Simulation summary

Formula, System, Method, Remark, Activation barrier relative to the adsorbed state [eV], Apparent activation energy relative to the separated reactants [eV]
OH-terminated amorphous SiO2 (4.1 OH nm⁻²), "reaction O-H* + CoCp2 → O-Co(C5H5)* + CpH (CoCp2 = bis(cyclopentadienyl)cobalt), 1.45 nm² cell", r2SCAN+rVV10, this method missed its lab check on barriers; a spin crossing wasn't calculated; one patch of a glass that a learned potential made; other bonds change too; the slab has a lower form, 0.92, 0.02